Computed values

r2SCAN gives NbV3Cr4Al4 (P-3m1) an energy relative to competing phases of 43 meV per atom, a cohesive energy per atom of 4.28 eV/atom and a density of states at the Fermi energy of 0.34 per eV per atom.

r2SCAN gives BaBiCuF7 (P2_1/c) an energy relative to competing phases of 16 meV per atom.

r2SCAN gives SrCrCoPdP3 (Pc) an energy relative to competing phases of 76 meV per atom and a density of states at the Fermi energy of 0.45 per eV per atom.

r2SCAN gives ScAlSiO5 (P2_1/c) an energy relative to competing phases of 57 meV per atom and a cohesive energy per atom of 6.65 eV/atom.